CuIn5 [P4/mmm]
functional: PET-OMat-S (machine-learned potential)
E_form: 0.04 eV atom⁻¹

Cd₂YAsO₆ [R3]
functional: PBEsol
E_form: -1.83 eV atom⁻¹

Al₂In₃P₄Sb [R3m]
functional: SevenNet-l3i5 (machine-learned potential)
E_form: -0.29 eV atom⁻¹

HfNbSi₂As₂ [P4mm]
functional: r²SCAN+SOC
E_form: -0.70 eV atom⁻¹

NaMoCl₆ [R-3]
functional: r2SCAN
E_form: -1.28 eV atom⁻¹

TiTaAlC [P6₃mc]
functional: PET-OMAD-S (machine-learned potential)
E_form: -0.71 eV atom⁻¹

NaLaBi2O6 [R3]
functional: HSE06
E_form: -1.72 eV atom⁻¹

LiCaZnF₆ [P312]
functional: PET-MAD-S 1.6 (machine-learned potential)
E_form: -2.96 eV atom⁻¹

BAs [P6₃/mmc]
functional: r²SCAN+SOC
remark: doubtful: it includes the strain energy of another functional's geometry
E_form: 1.04 eV atom⁻¹

Li₂CrOBr₅ [Cm]
functional: TM
remark: doubtful: it includes the strain energy of another functional's geometry
E_form: -1.18 eV atom⁻¹

Mg₂LaAg₂ [I4/mmm]
functional: PBEsol
E_form: -0.23 eV atom⁻¹

Sc6Sn2O [P-3m1]
functional: PBEsol
E_form: -1.15 eV atom⁻¹

BeZnCdTe₃ [Cc]
functional: SevenNet-0 (machine-learned potential)
E_form: -0.44 eV atom⁻¹

Hf₃ZrCN₃ [Pm-3m]
functional: rMS-RPBEl
remark: doubtful: it includes the strain energy of another functional's geometry
E_form: -1.51 eV atom⁻¹

IrPtGe [P-62m]
functional: HSE06
E_form: -0.28 eV atom⁻¹

AuPd [P-6m2]
functional: RPA@r²SCAN
E_form: -0.06 eV atom⁻¹